According to TM, Hf2Si (space group I4/mcm) has an average volume per atom of 18.2 Å³/atom.

At the PBEsol level, FePtP (space group P4/nmm) shows an average volume per atom of 12.5 Å³/atom.

According to r²SCAN+D3(BJ), Sn2TaSe4Te2 (space group P3m1) has an average volume per atom of 26.7 Å³/atom.

According to PET-MAD-S 1.6 (machine-learned potential), TlSbF6 (space group #148) has an average volume per atom of 16.2 Å³/atom.

At the PET-OMat-S (machine-learned potential) level, Nb3W2Mo (space group Amm2) shows an average volume per atom of 17.0 Å³/atom.

According to PET-OMat-S (machine-learned potential), BiLi2NaI6 (space group #146) (-1.5% (0001) biaxial strain) has an average volume per atom of 36.1 Å³/atom.

At the optB88-vdW level, Ba2CuSe3 (space group Immm) shows an average volume per atom of 30.3 Å³/atom.

According to r²SCAN+SOC, Zn2Li2Ca3P4 (space group #164) has an average volume per atom of 19.1 Å³/atom.